tetragonal HfSiO$_{4}$ (I4$_{1}$/amd, tetragonal), substitutional Y on the Hf site paired with a Si-on-Hf antisite defect (YHf–SiHf), charge 0, spin 1/2, about Cs symmetry, nucleus: Y with 8 O at 2.20 to 2.50 Å, part of the defect, 2.5 Å from the atom with the most spin by PBEsol on HSE06 geometries (remark: a lower, rearranged state exists; the isotropic part lacks core polarization) -> isotropic ⁸⁹Y hyperfine coupling a 2.36 MHz, axial ⁸⁹Y hyperfine coupling b (A∥ = a + 2b) 0.00 MHz